We ran transition-state theory on optB88-vdW//r2SCAN+rVV10 on the reaction O-H* + HfCpCl3 → O-Hf(C5H5)Cl2* + HCl (HfCpCl3 = trichloro(cyclopentadienyl)hafnium) at a full inhibitor layer of butanethiol (bound by BuSH + OH* → C4H9S* + H2O; 3.3 per nm²), less one molecule per cell, on a-HfO₂ with a surface OH coverage of 6.7 per nm² (10 Pa gas pressure, 1.19 nm² cell) (remark: not checked against measurements; one patch of a glass that a learned potential made; with estimated vibrations) and found that its activation energy of the reaction from the adsorbed state, from the local Arrhenius slope at 250 °C is 0.79 eV, its decadic logarithm of the rate coefficient in s⁻¹ for reaction out of the adsorbed state at 250 °C is 5.5, its log10 of the reverse rate constant in s⁻¹ at 250 °C is 10.1, its E_a for desorption of the gaseous product (Arrhenius, 250 °C) is 0.32 eV, its log10 k in s⁻¹ for the product desorption step at 250 °C is 12.1 and its log10 γ (γ = reaction probability per collision) at 250 °C is 0.0.